NdBiO$_2$Cl$_2$ (P4/nmm), temperature: 300
functional: HSE06+D3
BTE-calculated κ$_{latt}$ in the direction of easiest heat flow at room temperature (DFT-HSE06): 3.69 W/mK
isotopically pure mean κ$_L$ at room temperature (HSE06, BTE): 2.82 W/mK
4-phonon scattering normalised by total scattering for heat-transporting modes at room temperature (phonon Boltzmann equation, HSE06 hybrid DFT): 12.0 %
MFP below which phonons contribute 50% of κ$_{lat}$ at room temperature (HSE06, BTE): 7.5 nm
HSE06 lattice thermal conductivity in the a direction at room temperature from the phonon BTE: 3.69 W/mK
κ$_{lat}$ along the b axis at room temperature from the phonon Boltzmann equation in HSE06: 3.69 W/mK